DFT results

r²SCAN+SOC run on Y2Pt4NiGa3 in C222, No. 21, Au substituting for Pt (site 2 of 3), 1 in every 12 substituted (remark: doubtful: it includes the strain energy of another functional's geometry) finished: substitution energy E_sub = 1.00 eV
mBEEF run on Ba6MgPbO2 in Fm-3m, No. 225 finished: ΔHf = -1.33 eV atom⁻¹
HISS run on Ti2VO5 in C2/c, No. 15, Hf substituting for Ti, 1 in every 8 substituted finished: calculated widest DOS gap near the Fermi level EF = 1.030 eV, calculated electronic gap between occupied and empty levels = 1.030 eV, total magnetization of the cell = 12 Bohr magnetons, largest single-site spin moment (m_max) = 2.236 Bohr magnetons
vdW-DF2 run on C40 TiSi2 in P6222, (11-20) surface, 6.2 Å film finished: density of states within about 0.2 eV of the Fermi energy = 0.723 states/eV per atom
LDA run on Sc6O5 in C2/m, No. 12, neutral Sc-site vacancy (site 1 of 2), supercell of 33 atoms finished: density of states within about 0.4 eV of the Fermi energy = 0.452 states/eV per atom
rev-vdW-DF2 run on Pd8In2Bi in Cmmm, Cd substituting for In, 1 in 6 finished: density of states within about 0.4 eV of the Fermi energy = 0.538 states/eV per atom
vdW-DF-C09 run on 2H-tungsten(IV) selenide, Sn substituting for Se, 1 in every 16 substituted (remark: doubtful: it includes the strain energy of another functional's geometry) finished: substitution energy E_sub = 2.89 eV
HSE12s run on TiIrO4 in I4_1md, No. 109, (110) face, slab thickness = 9.3 Å finished: calculated minimum direct energy gap = 0.443 eV
EAM (force field) run on Ti2PtCuAl2 in P-6m2 (remark: without LO-TO splitting) finished: highest optical phonon frequency at Γ = 318 cm^-1
HSE06 run on HgZnTe2 in Pna2_1, No. 33, (100) face, slab thickness = 11.5 Å finished: CBM depth below vacuum = 3.89 eV
HSE06 run on AuCu5Sn4Bi2 in P3m1, No. 156, neutral Sn-site vacancy (site 2 of 4), 36-atom host supercell, chemical potentials taken from the elemental phases (remark: doubtful: it includes the strain energy of another functional's geometry) finished: formation energy = 1.01 eV
LDA run on Y2Ni2Te in P-6m2 (remark: doubtful: it includes the strain energy of another functional's geometry) finished: ΔHf = -0.81 eV atom⁻¹